{"formula": "monoclinic Cu3FeO4", "sg": "P21/m", "xc": "DFT (r2SCAN)", "V/N [Å³ per atom]": 10.8}
{"formula": "tetragonal CsKI3", "sg": "I4/mmm", "xc": "r2SCAN+rVV10", "V/N [Å³ per atom]": 49.1}
{"formula": "monoclinic RbMnO2", "sg": "C2/m", "xc": "r2SCAN+U+rVV10", "V/N [Å³ per atom]": 14.0}
{"formula": "tetragonal Sr2FeRuO6", "sg": "I4/m", "xc": "DFT (r2SCAN)", "V/N [Å³ per atom]": 12.0}
{"formula": "KCu3Se2", "sg": "C2/m", "xc": "DFT (r2SCAN)", "V/N [Å³ per atom]": 19.6}
{"formula": "monoclinic K2PbS3", "sg": "Cc", "case": "ISPIN = 1", "xc": "r2SCAN+rVV10", "V/N [Å³ per atom]": 30.0}
{"formula": "hexagonal Mn3Ir3Ge2B", "sg": "P-6", "xc": "DFT (r2SCAN)", "V/N [Å³ per atom]": 13.9}
{"formula": "rhombohedral AcTh2O4N", "sg": "R3m", "xc": "DFT (r2SCAN)", "V/N [Å³ per atom]": 16.3}